{"formula": "dissociation step *Ru(C2H5)(CO)2 → *Ru(C2H5)(CO) + *CO on the (0001) facet of Ru", "xc": "RPBE//rev-vdW-DF2", "energy barrier for the surface reaction from the adsorbed initial state [eV]": 0.31}